Crystal; Space group; System; Method; Largest paramagnetic-state d-shell local moment at long times [Bohr magnetons]; Largest instantaneous d-shell moment m_inst [Bohr magnetons]
MnS6F2; C2/m, monoclinic; -2.4% biaxial strain in the (010) plane; PBEsol+DMFT; 4.878; 4.891